Calculated properties

- the aqueous cleavage of the Si-O bond of Si(OH)F2-OSiH3 (a cluster model of SiO2) by water, 3 further explicit waters, in pure water, associative path: PBE0-D3(BJ)/SMD//B3LYP-D4 (remark: this method missed its lab check) Gibbs free energy change at 25 °C on going from the separated reactants to transition state 4 (breaking of the Si-O bond) 44.3 kJ mol⁻¹, ΔG of the product complex vs. separated reactants (25 °C) 12.0 kJ mol⁻¹
- amorphous In-Zn oxide (In:Zn = 2:1), O atom (bonded to 3 In and 1 Zn at 2.06 to 2.35 Å), defect-free, quenched sample 2: r²SCAN (remark: such values missed their lab check; a learned potential made the glass) ¹⁷O quadrupolar coupling constant C_Q 4.18 MHz, quadrupolar asymmetry parameter η_Q 0.41
- cleavage of the Sb(CF3)2–CF3 bond in gas-phase Sb(CF3)3: B2GP-PLYP-D3(BJ)//ωB97X-D3(BJ) (remark: not checked against measurements) BDE at 0 K 2.24 eV
- amorphous phosphosilicate with a 1:8 phosphorus-to-silicon atom ratio (represented by Si32P4O74), reaction Si-O + HCl → Si-Cl + H-O of one molecule with one Si-O bond, at a typical Si–O–Si linkage of 156°, breaking bond 1.63 Å, target Si bonded to 4 O, leaving O to 2 Si: r2SCAN+rVV10 (remark: not checked against measurements; the glass is a bond-switching model) E(pre-reaction complex) − E(empty glass) − E(free molecule) -0.47 eV
- chlorine-covered silicon (001)-2×1 surface containing rebonded SB steps, reaction SiH3(g) + Cl* → SiH3Cl(g) (abstraction by a radical) at a surface Si atom that is rebonded to a step, 4.73 nm² surface cell: HSE06-D3(BJ)//r2SCAN+rVV10 with a ωB97M-V cluster correction (remark: r2SCAN+rVV10 missed its lab check on barriers; a barrierless path may exist) overall barrier height, largest energy difference between any state and a later, higher one, counting desorption 0.45 eV
- SiH3(NiPr2) adsorbed on fluorinated β-Ga2O3(010) with 2.9 terminal and 8.7 bridging F per nm², undissociated, 0.73 molecules/nm²: r2SCAN+rVV10 (remark: the surface is metastable, as it has a lower form; at best metastable, as a reacted form is lower in r2SCAN+rVV10) surface deformation energy 0.43 eV, E_def(adsorbate) 0.19 eV, interaction energy of the deformed adsorbate and surface -2.05 eV, change in nonlocal dispersion energy on adsorption -0.44 eV
- monoclinic HfO2 [P2_1/c], point defect Mn(Hf), N↑ − N↓ equivalent to 4 μB at q = +1 and 3 μB at q = 0: HISS (remark: the spin is unsure; such values missed their lab check) luminescence band width at 0 K for capture of an electron by the defect with charge +1 0.56 eV
- Ta in place of one Si atom 1.5 Å below the Si-terminated IrSi(011) surface, axes b < a < c: BEEF-vdW on rescaled rev-vdW-DF2 geometries (remark: the same calculation in rev-vdW-DF2 missed its lab check on pure metals; a whole plane shifted sideways, so it may depend on the slab's size) substitution energy of Ta for Si relative to bulk Ta and bulk Si 1.13 eV
- molecular H2 interstitial defect in low-density a-InGaZnO4 (5.53 g/cc), average over sites adjacent to voids: HSE06 (remark: a learned potential made the glass; not checked against measurements) lowest activation barrier ΔE‡ for single-step H2 migration (charge 0) 0.60 eV, lowest elementary-step barrier from H2 to a metal-bound hydrogen atom and a hydroxyl group in the 0 charge state 0.71 eV
- zinc-blende AlP, point defect As(P), defect conc. 1E20/cm³, charge 0: PBEsol (partly with r2SCAN force constants) + T-matrix and Boltzmann transport (remark: the same calculation in r2SCAN missed its lab check) decrease in the lattice contribution to the thermal conductivity at 300 K 37 %, increase in thermal resistivity at 300 K 7.1 m K/kW
- amorphous In-Ga-Zn oxide (In:Ga:Zn = 3:2:1), 14 non-hydroxyl O atoms (those within 4 Å of the defect) at interstitial H (charge +1; as a hydroxyl; nearest metals Zn at 2.4 Å, Ga at 2.5 Å, In at 2.6 Å, In at 2.9 Å and Ga at 3.0 Å): r²SCAN (remark: not checked against measurements; a learned potential made the glass; without the cell's charged background, about 0.2 eV higher per unit of positive charge) average initial-state O 1s core-level binding energy shift relative to the same atoms in the defect-free structure 0.16 eV
- In-Ga-Zn oxide (amorphous, 2:1:1 metal atomic ratio), In atom (bonded to 5 O at 2.03 to 2.22 Å), defect-free quenched configuration #3: r2SCAN with semicore states (remark: such values missed their lab check, which had only other elements; a learned potential made the glass) ¹¹⁵In quadrupolar coupling constant C_Q 249 MHz
- gaseous Ge(NHMe)(NEtMe), name: (ethylmethylamido)(methylamido)germanium: r2SCAN-D4//ωB97X-D3(BJ) (remark: not checked against measurements; the ion is at best metastable) adiabatic electron affinity -0.04 eV, E(neutral) − E(anion) at the anion's equilibrium geometry 0.47 eV
- gas-phase dissociation SiH3(SiMe3) → SiH3 + SiMe3: PBE0-D3(BJ)//ωB97X-D3(BJ) (remark: not checked against measurements) BDE at 0 K 3.25 eV
- the aqueous cleavage of the Si-O bond of Si(OH)3-OB(OH)3⁻ (a cluster model of borosilicate glass) by HF with H3O⁺, 3 further explicit waters, etchant at 1 mol/L, its parts already together, associative path: ωB97M-V/SMD//B3LYP-D4 (remark: this method missed its lab check) electronic energy change from the isolated reactants to intermediate 3 (adduct) -90.9 kJ mol⁻¹, relative electronic energy of the H-transfer transition state TS4 (separated reactants as zero) -89.1 kJ mol⁻¹, electronic energy of the fourth intermediate (an adduct) with respect to the isolated reactants -108.3 kJ mol⁻¹, ΔE_elec(separated reactants → TS5, Si–O bond breaking) -100.6 kJ mol⁻¹, ΔE_el(separated reactants → product complex) -116.6 kJ mol⁻¹
- Na + Ge system (two neutral atoms in free space), lowest electronic state found, unrestricted calculation: scalar-relativistic r2SCAN ⟨S^2⟩ at 0.45 Å separation 0.76, ⟨S^2⟩ at 0.5 Å separation 0.76, ⟨S^2⟩ at 0.6 Å separation 0.76, ⟨S^2⟩ at 0.7 Å separation 0.76, ⟨S^2⟩ at 0.8 Å separation 0.76, ⟨S^2⟩ at 0.9 Å separation 0.76